Simulation summary

| Formula | Symmetry | Case | Theory | Result |
|---|---|---|---|---|
| Ca$_{7}$F$_{48}$Nb$_{8}$Pb | R3m, #160 | - | r²SCAN | formation energy -3.54 eV per atom |
| CuGeMg | P4/nmm, #129 | - | r²SCAN | volume 16.3 Å³ per atom |
| Ca$_{9}$Li$_{2}$O$_{4}$Sn$_{3}$ | Cmmm, #65 | (010) surface plane | r2SCAN+rVV10 | surface energy 0.87 J/m² |
| Cu$_{2}$NdO$_{4}$ | C2/c, #15 | - | r²SCAN | density 6.86 g/cm³; energy above competing phases -42 meV/atom |
| MnAg3In2 | Pm | (10-2) surface | PBEsol | surface energy 0.93 J/m² |
| CoCrO$_{3}$ | R3c, #161 | (01$\bar{1}$2) surface plane | r²SCAN | surface energy 1.63 J/m² |
| VGaGe | Fdd2 | (110) surface, slab: large | the study of adsorption in BEEF-vdW (on RPBE's structures) | spread of the adsorption energy of H over BEEF-vdW's ensemble 0.05 eV; spread of the adsorption energy of N over BEEF-vdW's ensemble 0.23 eV; spread of the adsorption energy of H less that of N over BEEF-vdW's ensemble 0.22 eV |
| Ti6O2N | P-31m | (11-22) surface | r²SCAN | surface energy 2.23 J/m² |